Calculated properties

| Crystal | Case | Theory | Density of states within about 0.2 eV of the Fermi level [states/eV per atom] |
|---|---|---|---|
| CaRuCuSi2 | (100)-oriented slab, ~8 Å thick, outermost Ca replaced by Sr | DFT (LDA) | 0.609 |